Calculated properties

formula & symmetry & method & result & lab value \\
\hline
Nb$_5$Ga$_3$ & I4/mcm & GGA-PBEsol & ρ 8.50 g/cm³; energy relative to the most stable decomposition products 8 meV per atom; DOS at E$_F$ 0.59 per eV per atom & - \\
Ti$_2$SiN & P6$_3$/mmc & r2SCAN meta-GGA & ρ 4.68 g/cm³; energy relative to the most stable decomposition products 59 meV per atom; cohesive energy E$_c$ 6.02 eV atom⁻¹; DOS at E$_F$ 0.32 per eV per atom & - \\
tantalum heminitride & P-3m1 & r2SCAN meta-GGA & ρ 15.58 g/cm³; energy relative to the most stable decomposition products 122 meV per atom; cohesive energy E$_c$ 7.81 eV atom⁻¹; DOS at E$_F$ 0.37 per eV per atom & Ta2N (P63/mmc): cohesive energy = 7.98 eV per atom (atomization enthalpy at 298 K, thermochemical cycle); Ta2N (hexagonal): density = 15.86 g/cm³ \\
Fe$_7$Si$_4$O$_{16}$ & P2$_1$/c & r²SCAN+U & ρ 4.25 g/cm³; energy relative to the most stable decomposition products 19 meV per atom & - \\